Crystal & Case & Theory & Remark & Result \\
\hline
−1.5% in-plane-strained GaN(0001) surface covered with H apart from the reacting site & reaction CH3* + H* → CH4(g) (recombinative desorption) at two neighbouring top atoms (Ga-CH3 and Ga-H), 0.75 ML H coverage, 1.02 nm² surface cell & r2SCAN+rVV10 & this method missed its lab check on barriers & barrier height 2.54 eV; energy barrier of the reverse surface reaction, from adsorbed products 0.44 eV \\
amorphous phase of In-Ga-Zn-O with 3:1:2 cation stoichiometry & In atom (bonded to 5 O; 2.83 Å from the defect) at interstitial H (charge -1; as H on metal; nearest metals Zn at 1.8 Å, In at 1.9 Å, In at 2.8 Å, Zn at 3.1 Å and Ga at 3.3 Å) & HSE06 on r2SCAN geometries & such values missed their lab check, which had only other elements; a learned potential made the glass; usually not the lowest form at this charge & ¹¹⁵In NQCC (C_Q) -194 MHz \\
the aqueous cleavage of the Ti-N bond of Ti(OH)3-NH2 (a cluster model of the oxidised surface of a nitride of Ti) by HF with H3O⁺ & 3 further explicit waters, etchant at 1 mol/L, its parts already together, a path on which the metal first binds the new group & ωB97M-V/C-PCM//B3LYP-D4 & this method missed its lab check; the metal has fewer neighbors than in many solids, so may react far more easily than its film; the metal may hold too few waters; ωB97M-V's barriers on metals are below measured ones & activation free energy at 25 °C (largest rise from the reactants or any earlier minimum) 45.1 kJ/mol; log10 of the Eyring rate constant per bond (s⁻¹) at 25 °C and 1 M preassociated etchant 4.9 \\
model 3 of the polar SiO$_2$/4H-SiC interfaces & C atom (bonded to 4 Si at 1.82 to 1.87 Å; 2.6 Å from the defect's centre; 1.5 Å into the 4H-SiC from the interface at the Si face (0001) of 4H-SiC) at a C dangling bond (backed by three Si, a C adatom on the hollow site) (charge 0; spin moment 1 μB; 0.4 Å into the amorphous SiO2 from the interface at the Si face (0001) of 4H-SiC) in a stack & PBEsol ΔSCF on HSE06 geometries & atoms' shifts narrowly missed their lab check; one small model of the interface; the mean of any spin-split line & ΔE$_B$(C 1s) relative to the mean E$_B$ inside the 4H-SiC without the defect -0.50 eV \\